Computed values

compound, space group, case, theory, remark, result
elementary step Al(C2H5)3* + RuCl2(CO)3* → Al(C2H5)3Cl* + RuCl(CO)3* on Al/Ru-terminated RuAl(110), -, -, r2SCAN+rVV10//rev-vdW-DF2, this method puts whole depositions too far uphill; a bond is so stretched that an adsorbate may be little more than its pieces; the slab's lower magnetic state isn't used, "surface reaction energy ΔE, each adsorbate in its own cell 0.18 eV"
a Ga vacancy with added 3 H near the interface of Al2O3 on GaN(0001), -, "0.8 Å into the GaN from interface 1, the Ga face, (0001), of GaN against Al2O3", r²SCAN, one site in one model; the defect moves or rebonds away from this site; includes a wider rearrangement of the stack; not checked against measurements, binding energy (positive if bound) relative to 3 separate atoms of interstitial H 5.1 Å into the GaN (Fermi level at the VBM of GaN) 3.06 eV
bilayer of H-WSTe (S-W-Te from the bottom) in AbA BaB stacking, -, "stacking order: bottom → top, anions: uppercase", LDA, "not checked against measurements; rough, as the gap is nearly or fully closed", computed electronic band gap 0.1 eV
"Ru(0001), with a quarter layer of O in hcp hollows (2×2)", -, "band of the antisymmetric deformation of CH3 bonded to C (the higher in wavenumber of 2 such; 3 modes per cell) at the reacting site after the step ZnEt2 → ZnEt* + Et*, 1.0 nm² cell", rev-vdW-DF2, not checked against measurements; the product may have lower forms, surface-normal component of the infrared intensity per cell 0.6 km/mol
tin segregated at the Mo(110)∥Si-terminated 3C-SiC(111) coincidence interface, -, "substituting for Mo 3.1 Å from the interface plane, one solute atom per 0.84 nm², matched at 6:5 surface cells, rotated by 19.5°, SiC strained by 2.3% and 0.2%", r²SCAN, "not checked against measurements; an idealized interface, with no sites tried inside the SiC", segregation energy relative to a substitutional site in bulk Mo (negative = favorable segregation) -0.17 eV
glassy Ta3N5, -, "reaction Ta-N + H2 → Ta-H + H-N of one molecule with one Ta-N bond, at one 2.2 Å bond picked for a low transition state and for a low product, with the attacked Ta bonded to 6 N, and the leaving N to 3 Ta at angles of 94° and 172° to the bond, in the product", r2SCAN+rVV10, a learned potential made the glass; other bonds change too; the attacked bond doesn't fully break, Ta–N distance (attacked atom to leaving atom) 2.29 Å; r(Ta_attacked–H_mol) for the molecule's attacking atom 1.86 Å; attacking hydrogen–transferred hydrogen separation 3.51 Å; r(leaving N···transferred H) 1.04 Å
antiferrodistortive SrTiO3, -, "titanium-site vacancy paired with the hydrogen interstitial, charge state -3, C1 symmetry, close to Cs", r²SCAN, the perfect host has unstable modes in r2SCAN, "H-O bond distance at the defect site 0.972 Å; H···A distance (A = nearest acceptor faced by the defect H, here O) 2.171 Å; net spin magnetic moment 0 Bohr magnetons"
2H-MoS2 (P63/mmc) with 6.25% of the S atoms replaced by F (2.3×10²¹ cm⁻³), -, "bulk, supercell with neutral dopants, fixed undoped r2SCAN+rVV10 lattice, Wyckoff site symmetry m, spin-orbit coupling omitted", LAK on r2SCAN+rVV10 geometries, "not checked against measurements; another form is close in energy, and other methods may prefer it", "computed average energy above Ev of the dopant-induced gap band in the majority-spin channel 0.13 eV; computed lowest energy of the dopant-induced majority-spin band in the gap, referenced to the top of the valence band 0.00 eV; computed E_top − E_VBM of the majority-spin in-gap impurity band 0.30 eV; occupancy of the majority-spin in-gap impurity band 100 %; weight of the majority-spin in-gap impurity states on the F site 6 %; projection of the spin-up (majority) in-gap impurity band onto the atoms adjacent to F 75 %"
AlSb (F-43m) with C on 6.25% of the Sb sites (1.1×10²¹ cm⁻³), -, "periodic array of neutral dopants, at the undoped r2SCAN+rVV10 lattice, no spin-orbit coupling", TASK on r2SCAN geometries, the same calculation in HSE06 missed its lab check, computed Δ(EC − EV) on doping for the host-like band edges -0.167 eV
Ba-doped monoclinic Hf0.5Zr0.5O2 (P21/c) with Ba on 3.12% of cation sites and charge-compensating vacancies on 1.56% of O sites, -, "in-plane lattice fixed to the polar phase's (111) plane at +2% biaxial strain, most stable orientation of this phase, one Zr16Hf15BaO63 special quasirandom structure", r2SCAN+rVV10, -, mean Ba bond length 2.580 Å
aqueous-phase hydrolysis of the Ge-Si linkage by water in the Ge(SiH3)(OH)2-SiH3 cluster representing SiGe, -, "microsolvated by 6 additional waters, in pure water, direct adduct-free channel", LC-ωPBE-D3(BJ)/SMD//B3LYP-D4, this method missed its lab check; ωB97M-V's barriers for Ge and SiGe are far above those from measured etch rates, activation free energy at 25 °C (largest rise from the reactants or any earlier minimum) 160.8 kJ mol⁻¹; base-10 logarithm of the per-bond Eyring rate (s⁻¹) in neat water at 25 °C -15.4
glassy InGaZnO4, -, "reaction Ga-O + NH3 → Ga-NH2 + H-O of one molecule with one Ga-O bond, at one 1.85 Å bond picked for a low product, with the attacked Ga bonded to 5 O, and the leaving O to 1 Ga and 2 In at angles of 97° and 150° to the bond, at the transition state", r2SCAN+rVV10, a learned potential made the glass; other bonds change too; the attacked bond doesn't fully break, Bader effective charge of the Ga being attacked 1.94 e; QTAIM charge of the leaving O atom -1.31 e; Bader charge of the molecule-derived N -1.40 e; Bader charge on the transferred H atom 0.53 e
hexagonal La2O3, -, "yttrium on the lanthanum site paired with the hydrogen interstitial, charge +1, C1 symmetry, local vibrational mode: the highest of 3, mainly a stretch of O-H", RPBE at r2SCAN's lattice, "rough, as the stretch pulls hard on its neighbours", ν_harm 3290 cm⁻¹
reaction of H3PO4 with Al(OH)2(H2O)–OAl(OH)2(H2O) (model compound for Al2O3) that cleaves the Al–O linkage in aqueous solution, -, "3 added explicit waters, c(etchant) = 1 mol/L, via initial addition of the new group to the metal", ωB97M-V/C-PCM//B3LYP-D4, "this method missed its lab check; the metal has fewer neighbors than in many solids, so may react far more easily than its film; the metal may hold too few waters; ωB97M-V's barriers on metals are below measured ones; forms with a further bridge, which can be much lower, were left out", activation free energy at 25 °C (largest rise from the reactants or any earlier minimum) 56.0 kJ mol⁻¹; log10 of the per-bond transition state theory rate in s⁻¹ at 25 °C in 1 M etchant 3.0
pristine Ge(100) in the p(2×2) asymmetric-dimer structure, -, "one impact of a neutral 15 eV Ar atom, incident along the surface normal, on a trajectory passing 1.00 Å from the Ge atom 1.6 Å below the top and 1.57 Å from the Ge atom 3.0 Å below the top, substrate at 0 K, at the moment of maximum force on the projectile", r2SCAN+rVV10 on r2SCAN geometries, "not checked against measurements; one trajectory, not a mean", potential energy referenced to the undisturbed surface and a distant projectile 7.13 eV
bare W(110), -, "O atom (bonded to C, and to 2 W of the surface) of intact adsorbed butanal, coverage 0.88 per nm²", r2SCAN+rVV10, -, r(O-C) 1.44 Å; minimum adsorbate–substrate bond length d(O–W) 2.07 Å; longest adsorbate–surface O–W bond 2.26 Å; Δz above the uppermost heavy atom of the adsorbate-free surface 1.6 Å
amorphous gallium-zinc oxide (5:1 Ga:Zn), -, "O atom (bonded to 2 Ga and 1 Zn at 1.80 to 1.92 Å), quenched, defect-free, sample ID 3", HSE06 on r2SCAN geometries, such values missed their lab check; a learned potential made the glass, ¹⁷O C_Q 5.50 MHz
reaction SiH2I2* → SiH2I* + I* on Si-terminated IrSi(011) (axes b < a < c) precovered with 2.5 CH2CHCH2 per nm², -, cell cross-section 1.57 nm^2, RPBE//rev-vdW-DF2, the saddle is mainly another motion than the bond's breaking, reverse activation energy relative to the separately adsorbed products 2.56 eV
anatase TiO2, I41/amd, "nitrogen on the oxygen site, total spin moment of 0 μB in the +1 charge state and 1 μB in the 0 charge state, with a metastable structure in the +1 charge state", HSE06, one charge is never the lowest (negative U); a lower electronic state was found; such energies were too low in their lab check, "vertical luminescence energy for conduction-band electron capture, initial defect charge +1 2.05 eV"
gaseous Ni(C9H21Si2)2 (C9H21Si2 has SMILES C[Si](C)(C)C=C[CH-][Si](C)(C)C), -, "from the crystal with space group P21/c, 4 formula units per primitive cell, an ordered model of a disordered crystal", rev-vdW-DF2, -, total dipole moment 0.34 D; average nickel–carbon bond length 2.013 Å
hydroxylated MgO(111) surface carrying 13.1 bridging OH groups per nm², -, "etch step *Mg + *OH + HI(g) → *Mg-I + H2O(g) (HI turning OH into H2O), supercell cross-section 0.91 nm²", r2SCAN+rVV10, not checked against measurements, ΣE(isolated products) − ΣE(isolated reactants) -0.35 eV
antipolar orthorhombic (Pbca) ZrO2 co-doped with 6.25 cat.% Y and 3.12 cat.% Mo, -, "relaxed lattice parameters and positions (zero stress), one Zr29Y2MoO64 SQS, no configurational averaging", LDA, not checked against measurements, energy above the polar orthorhombic phase (Pca2_1) -13.4 meV per formula unit
α-Al2O3, R-3c, "Si on Al's site next to interstitial H, net spin 0 μB at charge 0 and 1 μB at charge -1", HSE06, -, ΔQ in the one-dimensional configuration coordinate diagram (0/-1) 1.63 amu^½ Å; peak atomic displacement for the 0/-1 charge-state pair 0.15 Å
second transition state in the aqueous cleavage of the Si-O bond of Si(CH3)(OH)2-OSiH3 (a cluster model of a low-k organosilicate) by water, -, "4 further explicit waters, in pure water, associative path; at this point: Si-O breaks and H transfer", ωB97M-V/SMD//B3LYP-D4, -, Wiberg bond order between the central Si and the leaving O 0.36; IAO net charge q(Si) of the central atom 1.77 e; q_IAO(leaving O) -0.94 e